Compound; Symmetry; Case; Method; Heat of formation [eV atom⁻¹]
Co0.75Re0.25; P63/mmc; random alloy; r2SCAN meta-GGA; 0.1
CaYNi2; R3m; -; r²SCAN+rVV10; -0.2